According to transition-state theory on ωB97M-V//r2SCAN+rVV10, dimethylbis(methylcyclopentadienyl)hafnium adsorbed on a full inhibitor layer of acetic acid (bound by AcOH + OH* → C2H3O2* + H2O; 3.4 per nm²), less one molecule per cell, on amorphous SiO2 with 4.1 OH per nm² (1.45 nm² cell) (remark: not checked against measurements; one patch of a glass that a learned potential made; the slab has a lower form; with estimated vibrations) has an activation energy for molecular desorption from the Arrhenius equation at 250 °C of 0.78 eV, a log10 k_des (k_des in s⁻¹) for desorption of the intact molecule at 150 °C of 9.0, a log10 k_des (k_des in s⁻¹) for desorption of the intact molecule at 250 °C of 10.8 and a log10 k_des (k_des in s⁻¹) for desorption of the intact molecule at 350 °C of 12.0.
At the harmonic transition-state theory on RPBE//rev-vdW-DF2 level, surface decomposition of SiBrCl3* to SiCl3* + Br* on the Si termination of Mo3Si(110) (remark: DFT didn't follow the whole path) shows a log10 kb (s⁻¹ per site, unit coverages) at 300 °C of -0.6 and a log10 of the reactive sticking probability at 300 °C of -11.4.
According to r2SCAN with HSE06 band edges, Cr on Hf's site in HfO2 (space group P42/nmc) (remark: less sure for a partly filled d or f shell; a charge may not be stable; the host's gap may be too narrow; this method missed its lab check) has a double donor level (+2/+1) above Ev of 1.68 eV, a double donor level (+2/+1) below Ec of 4.69 eV, a donor level (+1/0) above Ev of 1.79 eV and a donor level (+1/0) below Ec of 4.57 eV.
At the r²SCAN level, an O atom (bonded to 2 Ga and 1 Zn; 3.89 Å from the defect) at interstitial H (charge +1; as a hydroxyl; nearest metals Ga at 2.2 Å, Ga at 2.3 Å, Ga at 2.6 Å, Ga at 2.8 Å and Ga at 3.4 Å) in a-Ga-Zn-O (cation ratio Ga:Zn = 2:1) (remark: not checked against measurements; a learned potential made the glass; without the cell's charged background, about 0.2 eV higher per unit of positive charge; with the core hole its sign may differ) shows an O 1s binding energy shift without final-state effects, relative to the O average in the defect-free film of -0.06 eV and an initial-state oxygen 1s core-electron binding energy minus that of the same atom without the defect of -0.01 eV.